With HSE06 on r2SCAN geometries, we obtain for slip along [10-1] on the (101) plane of GeO2 (space group P42/mnm) (between atomic planes 0.74 Å apart) (remark: not checked against measurements) an unstable SFE with out-of-plane relaxation only of 4305 mJ/m².
With r2SCAN-D4//ωB97X-D3(BJ), we obtain for gaseous BMe2(NEtMe) (name: (ethylmethylamino)dimethylborane) (remark: not checked against measurements) an adiabatic IE of 7.97 eV.
Calculations on a single Sb_Al defect in the first atomic layer of RhAl(110) (Al/Rh termination) with rev-vdW-DF2 yield a h_Sb above the clean-surface top atomic plane of 0.55 Å, a Sb offset from the lattice site of 0.55 Å, a Sb–Rh NN distance of 2.69 Å, a Sb–Al NN distance of 3.07 Å, a Bader charge on Sb of 0.26 e and a greatest distance moved by a host atom of 0.06 Å.
With r2SCAN-D4/SMD//B3LYP-D4, we obtain for the aqueous cleavage of the Si-O bond of Si(OSiH3)2(CH3)-OSiH3 (a cluster model of a low-k organosilicate) by HF with H3O⁺ (3 further explicit waters, etchant at 1 mol/L, its parts already together, direct path with no adduct) (remark: this method missed its lab check) a ΔG‡(25 °C, largest rise from reactants or any earlier minimum) of 82.5 kJ/mol and a log₁₀(k_TST/s⁻¹) per bond (25 °C, [preassociated etchant] = 1 M) of -1.7.
With scalar-relativistic r2SCAN, we obtain for a single gas-phase pair of neutral Pd and Ag atoms (lowest electronic state found, positive if the Ag end is positive) a μ(R = 0.35 Å) of -0.20 D, a μ(R = 0.4 Å) of -0.56 D, a μ(R = 0.45 Å) of -0.48 D, a μ(R = 0.5 Å) of -0.65 D, a μ(R = 0.6 Å) of -0.67 D and a μ(R = 0.7 Å) of -0.50 D.
With r2SCAN+rVV10, we obtain for AlMe2(OiPr) adsorbed on fluorinated wurtzite ZnO(10-10), with 11.9 F per nm² (coverage 0.75 per nm², intact) (remark: the surface is metastable, as it has a lower form; at best metastable, as a reacted form is lower in r2SCAN+rVV10; a bond of the surface opens) an E_def,surf of 1.60 eV, an E(adsorbate in adsorbed geometry) − E(relaxed free adsorbate) of 0.98 eV, an adsorbate-slab interaction energy, excluding deformation energies of -5.24 eV and a nonlocal correlation contribution to the adsorption energy (dispersion) of -0.59 eV.
Calculations on O at a vacancy trap on the B sublattice of TiB2 (space group P6/mmm) (O next to 1 B, including the vacancy's formation, O taken from O2 gas, removed B referred to the pure element) with PBEsol on rescaled r2SCAN geometries (remark: not checked against measurements) yield a dissolution energy neglecting zero-point vibrations of 2.40 eV and a heat of solution with the ZPE correction calculated in r2SCAN of 2.45 eV.
Calculations on the reaction SiBr3CH3* → SiBr3* + CH3* on Mo(110) with optB88-vdW//rev-vdW-DF2 (remark: not checked against measurements) yield a reaction energy with each species adsorbed separately of -0.85 eV.